First-principles data

[HSE] cubic LiRhNiIn [F-43m]: heat of formation = -0.35 eV atom⁻¹
[BLYP] Pb5Se4Te [C2/m] (remark: doubtful): direction-averaged hole mass mh (harmonic mean) = 0.177 m0
[PET-OMat-S (machine-learned potential)] trigonal ErSc3In2N6 [P3m1]: C44 = 101.2 GPa, Poisson's ratio νH in the Hill approximation = 0.235, longitudinal sound velocity vl (polycrystalline) = 6.960 km/s, aggregate shear-wave velocity VS = 4.098 km/s, Debye temperature from elastic wave velocities = 583.1 K
[MS0] InGa3P3As [R3m], -0.5% biaxial strain in the (0001) plane: mean in-plane stress σ∥ (positive = tensile) = -0.894 GPa
[r²SCAN] Zr3NbC2N2 [P-6m2]: unit cell dimension a = 3.193 angstrom, lattice parameter c = 10.93 angstrom, mass per unit volume = 7.200 g/cm³, mean NN distance = 2.278 angstrom
[r2SCAN+D3(BJ)] rhombohedral MgSnBr6 [R-3], -3% equibiaxial strain in (0001): strain energy per atom = 8.927 meV/atom, mean in-plane stress σ∥ (positive = tensile) = -1.855 GPa
[r²SCAN] orthorhombic La3Y3MgIn2Al3 [Imm2]: heat of formation = -0.45 eV atom⁻¹
[PET-OMAD-S (machine-learned potential)] cubic K7NaSe4 [P-43m]: Hill-averaged shear modulus GH = 7.63 GPa, polycrystalline Young's modulus (Hill) = 20.04 GPa, highest phonon frequency at q = 0 for the cell used in the calculation = 152.7 cm⁻¹, excess enthalpy over a mechanical mixture of Fm-3m Na2Se and Fm-3m K2Se = 14.69 meV/atom, Poisson's ratio νH in the Hill approximation = 0.313, longitudinal sound velocity vl (polycrystalline) = 3.425 km/s
[GGA-PBEsol] hexagonal Ba3As2Bi [P-62m]: C44 = 16.86 GPa, Poisson's ratio νH in the Hill approximation = 0.312, longitudinal sound velocity vl (polycrystalline) = 3.057 km/s, aggregate shear-wave velocity VS = 1.597 km/s, Debye temperature from elastic wave velocities = 158.4 K
[r²SCAN] trigonal TlZnInCl6 [P312] (remark: without LO-TO splitting): highest optical phonon frequency at Γ = 277 cm⁻¹
[PBEsol+SOC] triclinic CuCdHgAs2O8 [P1]: largest local magnetic moment (spin contribution) = 0.588 μ_B, largest single-atom μ_orb (magnitude) = 0.086 μ_B
[sX-LDA] VClBr3 [Pmn21], at 3 GPa: largest local magnetic moment (spin contribution) = 1.368 μ_B
[GGA-PBEsol] Sr2YScNi4Zn2 [C222]: atomic volume = 19.2 Å^3/atom
[revTPSS] Sc2Zr2Cu [I4/mmm] (remark: doubtful: it includes the strain energy of another functional's geometry): heat of formation = -0.07 eV atom⁻¹
[PBEsol+D3] orthorhombic LaAuInGa2 [Imm2]: atomic volume = 21.1 Å^3/atom
[HSE06+BSE] orthorhombic CuC4N3 [Ima2]: exciton binding energy (lowest direct state) = 1.332 eV, energy of the lowest optically active exciton = 3.289 eV, BSE refractive index at 589 nm = 2.241